DFT results

| Formula | System | Functional | Remark | NQCC C_Q for ¹⁷O [MHz] |
|---|---|---|---|---|
| low-density a-InGaZnO4 model with ρ = 5.24 g·cm⁻³ | O atom (bonded to 2 Ga and 2 Zn; to 2 Ga and 1 Zn without the defect; 2.90 Å from the defect) at an O vacancy (charge +2; the missing O was bonded to 1 In, 1 Ga and 1 Zn; nearest metals In at 1.8 Å, Zn at 2.1 Å, Ga at 2.5 Å, Zn at 2.8 Å and Zn at 3.1 Å) | HSE06 on r2SCAN geometries | such values missed their lab check; a learned potential made the glass; includes a lasting rearrangement of the glass | -2.98 |